At the HISS level, Ge2Pb5C in Pmm2 (remark: doubtful: it relaxed to a cell whose proportions differ from the given one's by over 8%) shows a θ_D^el of 134.5 K. According to PET-OMAD-S (machine-learned potential), AlP in Cmc2₁ has a θ_D^el of 502.5 K. Experiment gives AlP (F-43m) a Debye temperature of 687 K (300 K). At the DFT-PBEsol level, ordered TiPtSn₀.₇₅Si₀.₂₅ in Pmm2 shows a θ_D^el of 317.2 K. At the DFT-PBEsol level, ZnK₂Cs₂As₂ in R3̄m shows a θ_D^el of 143.1 K. According to DFT-PBEsol, Sr2MgCu in P4mm has a θ_D^el of 210.5 K. At the DFT (LDA) level, SrCa2As2 in P-3m1 shows a θ_D^el of 269.5 K. At the DFT-PBEsol level, AgBa₂As in R3̄m shows a θ_D^el of 151.7 K. According to DFT-PBEsol, PbCdNa₂S₂Se₂ in Fmm2 has a θ_D^el of 128.8 K. At the DFT-PBEsol level, HgZnSi2P4 in I-4 shows a θ_D^el of 394.4 K. At the DFT (LDA) level, MgZn2S2Se in I-4m2 shows a θ_D^el of 298.7 K. According to DFT-PBEsol, Ta2WVC4 in Cmmm has a θ_D^el of 631.4 K. At the DFT-r2SCAN level, AuCaO₂ in C2/m shows a θ_D^el of 312.1 K. At the DFT-PBEsol level, GaRu₂Hf in P4/mmm shows a θ_D^el of 367.9 K. At the DFT-r2SCAN level, ordered Cs₀.₅K₀.₅RbTe in P3̄m1 shows a θ_D^el of 115.5 K. At the DFT-HSE06 level, AgLa₂Ba in P4mm shows a θ_D^el of 143.1 K. According to DFT-PBEsol, PtPbBaO₃ in C2/m has a θ_D^el of 243.9 K. At the DFT-HSE06 level, Rb₄HClBr₂ in P2/m shows a θ_D^el of 151.9 K. According to DFT-HSE06, AlRh₂Mo in P4/mmm has a θ_D^el of 547.8 K. At the MACE-MPA-0 (machine-learned potential) level, Ge₅Sb₃ in Pm3̄m shows a θ_D^el of 248.0 K. According to DFT-PBEsol, Lu₃YSb₂S₂ in Cm has a θ_D^el of 286.5 K. At the DFT-PBEsol level, Zn₂PdRu in Fm3̄m shows a θ_D^el of 381.1 K. According to MACE-MPA-0 (machine-learned potential), Ni₂CoScB₂ in Cccm has a θ_D^el of 657.8 K. According to DFT-PBEsol, RuZrSi₂ in R3̄m has a θ_D^el of 455.4 K. According to MACE-MPA-0+D3(BJ) (machine-learned potential), Sn₂MgCaO₆ in Imm2 has a θ_D^el of 538.3 K. At the DFT-PBEsol level, MgCuAgSiSe₄ in I4̄ shows a θ_D^el of 233.1 K. At the PET-OMAD-S (machine-learned potential) level, CSi7 in Pmm2 shows a θ_D^el of 622.2 K. According to DFT-PBEsol, CrVO4-type GaPO₄ has a θ_D^el of 627.4 K. According to SOGGA, Zn₂BeS₂Se in I4̄m2 has a θ_D^el of 373.8 K. At the HISS level, BiZn₂SbO₆ in R3̄ shows a θ_D^el of 411.6 K. At the PET-OMAD-S (machine-learned potential) level, In₃P₂As in Pmm2 shows a θ_D^el of 268.5 K. At the DFT-PBEsol level, ZnRh₂Ir in I4/mmm shows a θ_D^el of 402.9 K. At the DFT-PBEsol level, ordered Ga₀.₂₅In₀.₇₅P₀.₇₅Sb₀.₂₅ in Cm shows a θ_D^el of 265.3 K.